DFT results

We ran r2SCAN+rVV10 on a tetragonal P4mm PbZr0.5Ti0.5O3(001) slab between two TiC(001) contacts held at the same potential (17 cation planes thick, ending in (Zr,Ti)O2, ordered alloy, rock-salt TiC strained to fit the film, abrupt single-domain model, planes counted from the interface that the polarization points away from) (remark: not checked against measurements; the electrode is strained by up to 7.7%) and found that its electronic density of states D(EF) in cation layer 13 is 0.0028 per eV per cation, its electronic density of states D(EF) in cation layer 14 is 0.0038 per eV per cation, its electronic density of states D(EF) in cation layer 15 is 0.11 per eV per cation, its electronic density of states D(EF) in cation layer 16 is 0.0091 per eV per cation and its electronic density of states D(EF) in cation layer 17 is 0.21 per eV per cation.